According to DD-RSH-CAM, interstitial Pd in 2H-WSe2 in P63/mmc has a distance from the Pd atom to its nearest neighbour, Se (charge 0) of 2.33 Å.